formula; system; theory; remark; result
an isolated pair of neutral Ge and Sr atoms; lowest electronic state found, classical scattering by the repulsive part of the potential, by centre-of-mass energy; scalar-relativistic ωB97M-V; not checked against measurements; "momentum-transfer cross section (at 100 eV) 4.44 Å²; momentum-transfer cross section (at 300 eV) 2.67 Å²; momentum-transfer cross section (at 1000 eV) 1.44 Å²; momentum-transfer cross section (at 3000 eV) 0.757 Å²"
isolated neutral Ga–Mo atom pair; CM-frame energies, classical scattering off the repulsive wall of the lowest electronic state found; scalar-relativistic Hartree-Fock; not checked against measurements; "momentum-transfer cross section (at 100 eV) 4.39 Å²; momentum-transfer cross section (at 300 eV) 2.66 Å²; momentum-transfer cross section (at 1000 eV) 1.44 Å²; momentum-transfer cross section (at 3000 eV) 0.778 Å²"
isolated neutral Be–Ge atom pair; CM-frame energies, classical scattering off the repulsive wall of the lowest electronic state found; scalar-relativistic LDA; not checked against measurements; "momentum-transfer cross section (at 100 eV) 1.89 Å²; momentum-transfer cross section (at 300 eV) 0.994 Å²; momentum-transfer cross section (at 1000 eV) 0.421 Å²; momentum-transfer cross section (at 3000 eV) 0.164 Å²"
isolated neutral Hf–Bi atom pair; CM-frame energies, classical scattering off the repulsive wall of the lowest electronic state found; scalar-relativistic PBE0; not checked against measurements; "momentum-transfer cross section (at 100 eV) 6.06 Å²; momentum-transfer cross section (at 300 eV) 3.92 Å²; momentum-transfer cross section (at 1000 eV) 2.29 Å²; momentum-transfer cross section (at 3000 eV) 1.33 Å²"
W + W system (two neutral atoms in free space); CM-frame energies, classical scattering off the repulsive wall of the lowest electronic state found; scalar-relativistic ωB97M-V; not checked against measurements; "momentum-transfer cross section (at 100 eV) 4.92 Å²; momentum-transfer cross section (at 300 eV) 3.43 Å²; momentum-transfer cross section (at 1000 eV) 2.11 Å²; momentum-transfer cross section (at 3000 eV) 1.26 Å²"
isolated neutral Ni–Bi atom pair; CM-frame energies, classical scattering off the repulsive wall of the lowest electronic state found; scalar-relativistic r²SCAN; not checked against measurements; "momentum-transfer cross section (at 100 eV) 4.70 Å²; momentum-transfer cross section (at 300 eV) 3.06 Å²; momentum-transfer cross section (at 1000 eV) 1.72 Å²; momentum-transfer cross section (at 3000 eV) 0.953 Å²"
an isolated pair of neutral V and Te atoms; lowest electronic state found, classical scattering by the repulsive part of the potential, by centre-of-mass energy; scalar-relativistic ωB97M-V; not checked against measurements; "momentum-transfer cross section (at 100 eV) 4.69 Å²; momentum-transfer cross section (at 300 eV) 2.87 Å²; momentum-transfer cross section (at 1000 eV) 1.47 Å²; momentum-transfer cross section (at 3000 eV) 0.762 Å²"
isolated neutral N–Pb atom pair; CM-frame energies, classical scattering off the repulsive wall of the lowest electronic state found; scalar-relativistic MP2; not checked against measurements; "momentum-transfer cross section (at 100 eV) 3.18 Å²; momentum-transfer cross section (at 300 eV) 1.90 Å²; momentum-transfer cross section (at 1000 eV) 0.961 Å²; momentum-transfer cross section (at 3000 eV) 0.454 Å²"
an isolated pair of neutral S and Cd atoms; lowest electronic state found, classical scattering by the repulsive part of the potential, by centre-of-mass energy; scalar-relativistic r²SCAN; not checked against measurements; "momentum-transfer cross section (at 100 eV) 3.85 Å²; momentum-transfer cross section (at 300 eV) 2.38 Å²; momentum-transfer cross section (at 1000 eV) 1.27 Å²; momentum-transfer cross section (at 3000 eV) 0.614 Å²"
isolated neutral Be–Ni atom pair; CM-frame energies, classical scattering off the repulsive wall of the lowest electronic state found; scalar-relativistic PBE0; not checked against measurements; "momentum-transfer cross section (at 100 eV) 1.62 Å²; momentum-transfer cross section (at 300 eV) 0.887 Å²; momentum-transfer cross section (at 1000 eV) 0.375 Å²; momentum-transfer cross section (at 3000 eV) 0.150 Å²"
isolated neutral Ta–Pt atom pair; CM-frame energies, classical scattering off the repulsive wall of the lowest electronic state found; scalar-relativistic ωB97M-V; not checked against measurements; "momentum-transfer cross section (at 100 eV) 5.21 Å²; momentum-transfer cross section (at 300 eV) 3.57 Å²; momentum-transfer cross section (at 1000 eV) 2.17 Å²; momentum-transfer cross section (at 3000 eV) 1.29 Å²"
an isolated pair of neutral As and In atoms; lowest electronic state found, classical scattering by the repulsive part of the potential, by centre-of-mass energy; scalar-relativistic MP2; not checked against measurements; "momentum-transfer cross section (at 100 eV) 4.52 Å²; momentum-transfer cross section (at 300 eV) 2.94 Å²"
isolated neutral Ca–Pb atom pair; CM-frame energies, classical scattering off the repulsive wall of the lowest electronic state found; scalar-relativistic Hartree-Fock; not checked against measurements; "momentum-transfer cross section (at 100 eV) 5.21 Å²; momentum-transfer cross section (at 300 eV) 3.08 Å²; momentum-transfer cross section (at 1000 eV) 1.62 Å²; momentum-transfer cross section (at 3000 eV) 0.843 Å²"
isolated neutral In–Os atom pair; CM-frame energies, classical scattering off the repulsive wall of the lowest electronic state found; scalar-relativistic r²SCAN; not checked against measurements; "momentum-transfer cross section (at 100 eV) 5.51 Å²; momentum-transfer cross section (at 300 eV) 3.59 Å²; momentum-transfer cross section (at 1000 eV) 2.08 Å²; momentum-transfer cross section (at 3000 eV) 1.18 Å²"
isolated neutral F–V atom pair; CM-frame energies, classical scattering off the repulsive wall of the lowest electronic state found; scalar-relativistic LDA; not checked against measurements; "momentum-transfer cross section (at 100 eV) 2.11 Å²; momentum-transfer cross section (at 300 eV) 1.23 Å²; momentum-transfer cross section (at 1000 eV) 0.613 Å²; momentum-transfer cross section (at 3000 eV) 0.259 Å²"
an isolated pair of neutral N and Ta atoms; lowest electronic state found, classical scattering by the repulsive part of the potential, by centre-of-mass energy; scalar-relativistic MP2; not checked against measurements; momentum-transfer cross section (at 100 eV) 2.61 Å²
isolated neutral Fe–Au atom pair; CM-frame energies, classical scattering off the repulsive wall of the lowest electronic state found; scalar-relativistic MP2; not checked against measurements; momentum-transfer cross section (at 100 eV) 4.37 Å²
isolated neutral Ne–Rb atom pair; CM-frame energies, classical scattering off the repulsive wall of the lowest electronic state found; scalar-relativistic Hartree-Fock; not checked against measurements; "momentum-transfer cross section (at 100 eV) 3.15 Å²; momentum-transfer cross section (at 300 eV) 1.78 Å²; momentum-transfer cross section (at 1000 eV) 0.874 Å²; momentum-transfer cross section (at 3000 eV) 0.391 Å²"
isolated neutral Ar–As atom pair; CM-frame energies, classical scattering off the repulsive wall of the lowest electronic state found; scalar-relativistic MP2; not checked against measurements; "momentum-transfer cross section (at 100 eV) 3.86 Å²; momentum-transfer cross section (at 300 eV) 2.22 Å²; momentum-transfer cross section (at 1000 eV) 1.09 Å²"
isolated neutral C–Cs atom pair; CM-frame energies, classical scattering off the repulsive wall of the lowest electronic state found; scalar-relativistic LDA; not checked against measurements; "momentum-transfer cross section (at 100 eV) 3.10 Å²; momentum-transfer cross section (at 300 eV) 1.73 Å²; momentum-transfer cross section (at 1000 eV) 0.807 Å²; momentum-transfer cross section (at 3000 eV) 0.349 Å²"
F + F system (two neutral atoms in free space); CM-frame energies, classical scattering off the repulsive wall of the lowest electronic state found; scalar-relativistic ωB97M-V; not checked against measurements; "momentum-transfer cross section (at 100 eV) 1.42 Å²; momentum-transfer cross section (at 300 eV) 0.804 Å²; momentum-transfer cross section (at 1000 eV) 0.354 Å²; momentum-transfer cross section (at 3000 eV) 0.128 Å²"
isolated neutral N–O atom pair; CM-frame energies, classical scattering off the repulsive wall of the lowest electronic state found; scalar-relativistic ωB97M-V; not checked against measurements; "momentum-transfer cross section (at 100 eV) 1.14 Å²; momentum-transfer cross section (at 300 eV) 0.657 Å²; momentum-transfer cross section (at 1000 eV) 0.264 Å²; momentum-transfer cross section (at 3000 eV) 0.0884 Å²"
isolated neutral Pd–Hg atom pair; CM-frame energies, classical scattering off the repulsive wall of the lowest electronic state found; scalar-relativistic PBE0; not checked against measurements; "momentum-transfer cross section (at 100 eV) 5.65 Å²; momentum-transfer cross section (at 300 eV) 3.67 Å²; momentum-transfer cross section (at 1000 eV) 2.11 Å²; momentum-transfer cross section (at 3000 eV) 1.19 Å²"
an isolated pair of neutral Y and Cs atoms; lowest electronic state found, classical scattering by the repulsive part of the potential, by centre-of-mass energy; scalar-relativistic MP2; "not checked against measurements; less sure, as one determinant describes the pair poorly"; "momentum-transfer cross section (at 100 eV) 6.09 Å²; momentum-transfer cross section (at 300 eV) 3.67 Å²; momentum-transfer cross section (at 1000 eV) 1.93 Å²; momentum-transfer cross section (at 3000 eV) 1.03 Å²"
isolated neutral Cr–Nb atom pair; CM-frame energies, classical scattering off the repulsive wall of the lowest electronic state found; scalar-relativistic ωB97M-V; not checked against measurements; "momentum-transfer cross section (at 100 eV) 3.51 Å²; momentum-transfer cross section (at 300 eV) 2.32 Å²; momentum-transfer cross section (at 1000 eV) 1.33 Å²; momentum-transfer cross section (at 3000 eV) 0.683 Å²"
an isolated pair of neutral Co and Ta atoms; lowest electronic state found, classical scattering by the repulsive part of the potential, by centre-of-mass energy; scalar-relativistic r²SCAN; not checked against measurements; "momentum-transfer cross section (at 100 eV) 3.85 Å²; momentum-transfer cross section (at 300 eV) 2.58 Å²; momentum-transfer cross section (at 1000 eV) 1.53 Å²; momentum-transfer cross section (at 3000 eV) 0.859 Å²"
isolated neutral Cl–Br atom pair; CM-frame energies, classical scattering off the repulsive wall of the lowest electronic state found; scalar-relativistic Hartree-Fock; not checked against measurements; "momentum-transfer cross section (at 100 eV) 3.95 Å²; momentum-transfer cross section (at 300 eV) 2.33 Å²; momentum-transfer cross section (at 1000 eV) 1.11 Å²; momentum-transfer cross section (at 3000 eV) 0.534 Å²"
isolated neutral Si–Ta atom pair; CM-frame energies, classical scattering off the repulsive wall of the lowest electronic state found; scalar-relativistic CCSD(T); "not checked against measurements; less sure, as one determinant describes the pair poorly"; "momentum-transfer cross section (at 100 eV) 3.95 Å²; momentum-transfer cross section (at 300 eV) 2.42 Å²; momentum-transfer cross section (at 1000 eV) 1.24 Å²"
isolated neutral Sn–Hg atom pair; CM-frame energies, classical scattering off the repulsive wall of the lowest electronic state found; scalar-relativistic LDA; not checked against measurements; "momentum-transfer cross section (at 100 eV) 5.80 Å²; momentum-transfer cross section (at 300 eV) 3.85 Å²; momentum-transfer cross section (at 1000 eV) 2.22 Å²; momentum-transfer cross section (at 3000 eV) 1.25 Å²"
isolated neutral Ga–Se atom pair; CM-frame energies, classical scattering off the repulsive wall of the lowest electronic state found; scalar-relativistic PBE0; not checked against measurements; "momentum-transfer cross section (at 100 eV) 3.79 Å²; momentum-transfer cross section (at 300 eV) 2.38 Å²; momentum-transfer cross section (at 1000 eV) 1.35 Å²; momentum-transfer cross section (at 3000 eV) 0.693 Å²"
isolated neutral Ar–Bi atom pair; CM-frame energies, classical scattering off the repulsive wall of the lowest electronic state found; scalar-relativistic PBE0; not checked against measurements; "momentum-transfer cross section (at 100 eV) 5.07 Å²; momentum-transfer cross section (at 300 eV) 3.03 Å²; momentum-transfer cross section (at 1000 eV) 1.59 Å²; momentum-transfer cross section (at 3000 eV) 0.810 Å²"
isolated neutral Xe–Os atom pair; CM-frame energies, classical scattering off the repulsive wall of the lowest electronic state found; scalar-relativistic ωB97M-V; not checked against measurements; "momentum-transfer cross section (at 100 eV) 5.85 Å²; momentum-transfer cross section (at 300 eV) 3.83 Å²; momentum-transfer cross section (at 1000 eV) 2.21 Å²; momentum-transfer cross section (at 3000 eV) 1.24 Å²"